Computed values

Task: estimate the r²SCAN result for MgAs4O8 (P-1).
Answer: min. optical phonon freq. at Γ (imag. as negative) -200.1 1/cm

Q: What does PET-OMat-S (machine-learned potential) give for tetragonal LaYO2Te (I4mm)?
A: The min. optical phonon freq. at Γ (imag. as negative) is 62.03 1/cm.

Q: What does GGA-PBEsol give for orthorhombic SrPAs (Cmcm)?
A: The min. optical phonon freq. at Γ (imag. as negative) is -343.7 1/cm.

Task: estimate the GGA-PBEsol result for orthorhombic Zr3Mg (Pmmm).
Answer: min. optical phonon freq. at Γ (imag. as negative) 104.3 1/cm